- SrPtH2 [R-3m, no. 166]: PBEsol (remark: doubtful) static dielectric constant 15.4
- MgMn2Au2Sn [Imm2, no. 44]: AM05 (remark: not the ground state) magnetic moment 1.34 μB/atom
- AgCuAsO4 [I-4], +3% shear strain between [100] and [001]: rev-vdW-DF2 largest spin moment on one atom 0.535 μB
- CuC4N3 [Ima2, no. 46]: PET-OMAD-S+D3(BJ) (machine-learned potential) (remark: doubtful: it relaxed to a cell whose proportions differ from the given one's by over 8%) formation energy 0.46 eV/atom